First-principles data

| compound | symmetry | theory | plasma frequency [eV] | rms Fermi velocity [×10⁵ m/s] | resistivity times mean free path [×10⁻¹⁶ Ω m²] | lowest plasma frequency [eV] | highest plasma frequency [eV] | resistivity times mean free path along best axis [×10⁻¹⁶ Ω m²] |
|---|---|---|---|---|---|---|---|---|
| Sr₃Ag₂Zn₉ intermetallic | #71 | r²SCAN | 4.22 | 6.09 | 18.4 | 3.87 | 4.84 | 14.0 |
| Sc₃Zn₇Ga₄ intermetallic | #12 | r²SCAN | 3.42 | 4.91 | 22.3 | 2.87 | 4.00 | 16.7 |